Simulation summary

rhombohedral Al₂LaMgPt₄ [R3̄m], silicon-on-aluminum substitution, 1 in 8 by TM -> density of states within about 0.4 eV of the Fermi level 0.381 states/eV per atom
Au2SnBi2 [P21/m], (010) surface, 8.6 Å film by DFT (PBEsol) (remark: doubtful) -> density of states within about 0.2 eV of the Fermi level 0.379 states/eV per atom
tetragonal KLiTe₂Zn [I4̄m2] by r²SCAN+D3(BJ)-ATM -> volume 28.0 Å³ per atom
tolovkite (IrSSb) [P2₁3], (001) surface, 12.1 Å film by HSE06 hybrid DFT -> ionization energy 5.33 eV